When oxygen vacancy (V_O) close to the interface between amorphous La<sub>2</sub>O<sub>3</sub> and amorphous SiO<sub>2</sub> (at a depth of 6.0 Å in amorphous SiO<sub>2</sub> from interface 1, 2-fold coordinated by Si) is calculated with HSE06 hybrid DFT (remark: one site in one model; one charge is only metastable; this method missed its lab check), the +1/0 CTL referenced to the VBM of amorphous La<sub>2</sub>O<sub>3</sub> is -0.07 eV, the depth of the (+1/0) defect level below the conduction band edge of amorphous La<sub>2</sub>O<sub>3</sub> is 4.79 eV, the +1/0 CTL referenced to the VBM of amorphous SiO<sub>2</sub> is 1.93 eV, the depth of the (+1/0) defect level below the conduction band edge of amorphous SiO<sub>2</sub> is 5.54 eV, the 0/-1 CTL referenced to the VBM of amorphous La<sub>2</sub>O<sub>3</sub> is 6.29 eV and the depth of the (0/-1) defect level below the conduction band edge of amorphous La<sub>2</sub>O<sub>3</sub> is -1.56 eV.